Computed values

H2F3⁻-mediated Si–N bond breaking in the Si(NHSiH3)3-NH2 cluster model of silicon nitride in water (3 further explicit waters, etchant at 1 mol/L, associative path) was studied in ωB97M-V/SMD//B3LYP-D4 (remark: this method missed its lab check), where its ΔG of the reactant complex vs. separated reactants (25 °C) equals -2.3 kJ mol⁻¹, its Gibbs free energy of the first transition state (Si-F bond formation) relative to the separated reactants at 25 °C equals 18.6 kJ mol⁻¹, its Gibbs free energy of the intermediate (adduct) relative to the separated reactants at 25 °C equals -47.1 kJ mol⁻¹, its G_rel of transition state 2 (H transfer and Si–N bond rupture, 25 °C, zero at the isolated reactants) equals -22.8 kJ mol⁻¹ and its ΔG of the product complex vs. separated reactants (25 °C) equals -84.5 kJ mol⁻¹.

the splitting of SiH3-Br at the Si-Br bond by F⁻ under aqueous conditions (3 further explicit waters, etchant at 1 mol/L, associative path) was studied in ωB97M-V/C-PCM//B3LYP-D4 (remark: this method missed its lab check), where its ΔG of the reactant complex vs. separated reactants (25 °C) equals 33.8 kJ mol⁻¹, its Gibbs free energy of the intermediate (adduct) relative to the separated reactants at 25 °C equals -55.6 kJ mol⁻¹ and its ΔG of the product complex vs. separated reactants (25 °C) equals -70.6 kJ mol⁻¹.